First-principles data

Task: estimate the r²SCAN+U result for Na3LiZnFeO6 [C2].
Answer: m* of holes at 2° from the a-axis 9.0 m₀ and mh* along b 19 m₀

Task: estimate the r2SCAN meta-GGA result for CaNp(PO4)2 [C2].
Answer: mh* along b 5.7 m₀

Task: estimate the r²SCAN+rVV10 result for C4H4Cl6Ga2N2 [P2_1/c].
Answer: effective hole mass along a direction tilted 20° from the c axis 4.7 m₀, mh* along b 7.5 m₀ and m* of holes at 20° from the normal to (100) 10 m₀

Task: estimate the r2SCAN meta-GGA result for BaS3O9 [P21].
Answer: m*h (4° off [101]) 31 m₀ and mh* along b 33 m₀

Q: What does r2SCAN meta-GGA give for CaO [Cmcm]?
A: The mh* (∥ c) is 0.43 m₀, the mh* along b is 3.3 m₀ and the hole effective mass along the a axis is 3.7 m₀.

Task: estimate the r2SCAN meta-GGA result for MgZr2O5 [Cmcm].
Answer: mh* (∥ c) 0.59 m₀, mh* along b 7.2 m₀ and hole effective mass along the a axis 17 m₀

Task: estimate the r²SCAN+rVV10 result for K2AcPuTe4 [P2/m].
Answer: mh* along b 0.93 m₀, m* of holes at 4° from the a-axis 2.6 m₀ and m* of holes at 4° from the normal to (001) 14 m₀

Task: estimate the r2SCAN meta-GGA result for VSbO4 [Pnna].
Answer: hole effective mass along the a axis 1.1 m₀, mh* along b 2.5 m₀ and mh* (∥ c) 3.8 m₀

Q: What does r²SCAN+U+rVV10 give for CuFeI2Cl2 [P1]?
A: The m*h (20° off [101]) is 2.7 m₀, the hole effective mass mh* at 25° from the b* axis is 5.0 m₀ and the m*h (14° off [11−1]) is 8.8 m₀.

Task: estimate the r²SCAN+rVV10 result for ThBrCl3 [Cmcm].
Answer: mh* (∥ c) 2.5 m₀, mh* along b 6.4 m₀ and hole effective mass along the a axis 14 m₀

Q: What does r2SCAN meta-GGA give for Na4BiInO6 [C2]?
A: The m* of holes at 3° from the normal to (100) is 8.0 m₀, the mh* along b is 12 m₀ and the effective hole mass along a direction tilted 3° from the c axis is 16 m₀.

Task: estimate the r²SCAN+rVV10 result for Sr3ScBi3 [C2/m].
Answer: mh* along b 0.37 m₀, m* of holes at 12° from the a-axis 0.69 m₀ and m* of holes at 12° from the normal to (001) 1.3 m₀